DFT results

At the r2SCAN+rVV10 level, the band of the umbrella of CH3 bonded to N (one mode per cell) at the reacting site after the step Si-H* + Hf(NEtMe)4 → Si-NEtMe* + HfH(NEtMe)3 on Si(100)-(2×1):H with one H bonded to each Si of every dimer (1.2 nm² cell) (remark: not checked against measurements; this method's intensities are noisy on Si and Ge, and weak ones by twofold or more; the product may have lower forms) shows a per-cell infrared absorption intensity for light polarized normal to the surface of 0.3 km/mol.

At the r2SCAN+rVV10 level, the band of the rock of CH2 bonded to C and N (mixed with the rock of CH3 bonded to C; rock of CH3 bonded to N; the higher in wavenumber of 2 such; one mode per cell) at the reacting site after the step O-H* + Hf(NEtMe)4 → O-Hf(NEtMe)3* + HNEtMe on amorphous SiO2 surface model (OH coverage = 4.1 nm⁻²) (1.5 nm² cell) (remark: not checked against measurements; one small patch, and a learned potential made the glass; the product may have lower forms) shows a per-cell infrared absorption intensity for light polarized normal to the surface of 1.4 km/mol.

At the r2SCAN+rVV10 level, the band of the wag of CH2 bonded to C and N (2 modes per cell) at the reacting site after the step Hf(NEtMe)4 → Hf(NEtMe)3* + NEtMe* on bare beta-Si3N4 (0001) (1.5 nm² cell) (remark: not checked against measurements; the product may have lower forms) shows a per-cell infrared absorption intensity for light polarized normal to the surface of 4.7 km/mol.

At the rev-vdW-DF2 level, the band of the O-C stretch of CH3 bonded to O (mixed with the bend of OH bonded to two Al and Hf; one mode per cell) at the reacting site after the step O-H* + Hf(MeCp)2Me(OMe) → O-Hf(MeCp)2(OMe)* + CH4 on hydroxylated α-Al2O3(0001) slab bearing 15.3 bridging OH per square nanometer of surface (1.4 nm² cell) (remark: not checked against measurements; the product may have lower forms) shows a per-cell infrared absorption intensity for light polarized normal to the surface of 29 km/mol.

At the rev-vdW-DF2 level, the band of the wag of AsH2 bonded to Si (one mode per cell) at the reacting site after the step AsH3(g) → AsH2* + H* (at the two atoms of one dimer (bare Si and bare Si)) on clean Si0.5Ge0.5(001)-2×1 (2.5 nm² cell) (remark: not checked against measurements; the product may have lower forms) shows a per-cell infrared absorption intensity for light polarized normal to the surface of 3.5 km/mol.

According to r2SCAN+rVV10, the band of the bend of SiH bonded to Cl and two Ge (the higher in wavenumber of 2 such; one mode per cell) at the reacting site before the step Cl* + H* → HCl(g) (with both atoms from the first of two neighbouring top atoms that aren't dimerised (SiH-Cl and SiH-H); each site atom also has an outer H) on otherwise H-covered Ge(001)-2×1, with its top layer of Si (2.6 nm² cell) (remark: not checked against measurements; this method's intensities are noisy on Si and Ge, and weak ones by twofold or more) has a per-cell infrared absorption intensity for light polarized normal to the surface of 20 km/mol.

At the rev-vdW-DF2 level, the band of the antisymmetric deformation of CH3 bonded to C (mixed with the antisymmetric deformation of CH3 bonded to N; scissor of CH2 bonded to C and N; 5 modes per cell) at the reacting site after the step N-H* + Hf(NEtMe)4 → N-Hf(NEtMe)3* + HNEtMe on AlN(10-10), with one NH2 on each top Al and one H on each top N (0.9 nm² cell) (remark: not checked against measurements; the product may have lower forms) shows a per-cell infrared absorption intensity for light polarized normal to the surface of 3.2 km/mol.

At the DFT (PBEsol) level, the band of the bend of OH bonded to two Hf (the 4th highest in wavenumber of 4 such; one mode per cell) at the reacting site before the step (O)2HfCl2* + H2O → (O)2HfCl(OH)* + HCl (earlier: HfCl4 binds at O-H and loses Cl as HCl, then the grafted group loses Cl as HCl to another O-H) on hydroxylated m-HfO2(-111) with 2.3 terminal and 2.3 bridging OH groups per nm² (1.3 nm² cell) (remark: not checked against measurements; rough, from few k-points) shows an in-plane IR intensity per cell (x + y) of 180 km/mol.

At the DFT (PBEsol) level, the band of the bend of OH bonded to two Zn (the highest in wavenumber of 3 such; one mode per cell) on amorphous InGaZnO4 surface model (OH coverage = 6.9 nm⁻²) (1.2 nm² cell) (remark: not checked against measurements; one small patch, and a learned potential made the glass; rough, from few k-points) shows an in-plane IR intensity per cell (x + y) of 140 km/mol.